First-principles data

At the r²SCAN on HSE06 geometries level, Sn on Ga's site next to interstitial H in wurtzite GaN (P63mc) (charge +1, spin 1/2, about Cs symmetry, nucleus: Ga with 4 N at 1.93 to 1.97 Å, 3.2 Å from the atom with the most spin) (remark: this charge is never the stable one) shows an e²qQ/h for ⁶⁹Ga of 6.88 MHz and a spin density integrated over the atom's Voronoi cell of 0.000 electrons.